Calculated properties

Calculations on a titanium-on-ruthenium substitution (Ti_Ru) (site 1 of 3) in high-temperature Ru2Ge3 (site fraction 1/16) with DFT (PBEsol) (remark: doubtful) yield a net spin magnetic moment per cell of 0.365 μB and a highest spin magnetic moment among all atomic sites of 0.106 μB.

With DFT (r2SCAN), we obtain for a cobalt-on-silver substitution (Co_Ag) in trigonal silver aluminum disulfide [#156] (x_Co = 25%) a net spin magnetic moment per cell of 2 μB and a highest spin magnetic moment among all atomic sites of 1.851 μB.

With mBJ, we obtain for the neutral lithium interstitial (Li_i) in trigonal Cl6 Hg1 In1 Tl1 [#149] (supercell size: 27 atoms) (remark: doubtful) a net spin magnetic moment per cell of 1 μB and a highest spin magnetic moment among all atomic sites of 0.172 μB.

Calculations on a boron-on-germanium substitution (B_Ge) in argutite (germanium oxide) (x_B = 12.5%) with DFT (PBEsol) (remark: doubtful: the moment doesn't fit the electron count, so bands are partly filled on this k-mesh) yield a net spin magnetic moment per cell of 0.644 μB and a highest spin magnetic moment among all atomic sites of 0.148 μB.